Calculated properties

## α-cristobalite SiO2(101) with 4.9 single Si-OH groups per nm², reaction O-Sb(OEt)2* + H → O-Sb(OEt)* + EtOH (ligand's removal by a hydrogen atom; following O-H* + Sb(OEt)3 → O-Sb(OEt)2* + EtOH; the grafted Sb is bonded to one O of the surface), A = 1.63 nm² per surface cell
RPBE//r2SCAN+rVV10 results
remark: not checked against measurements
adsorption energy prior to reaction, negative for binding: 0.07 eV
reaction energy ΔE, separated reactants → separated products: -1.47 eV
reaction energy at the most stable site found, from separated reactants to separated products: -1.41 eV
energy of reaction from isolated reactants to adsorbed products, before any product desorbs: -1.65 eV
desorption energy of the gas-phase product: 0.19 eV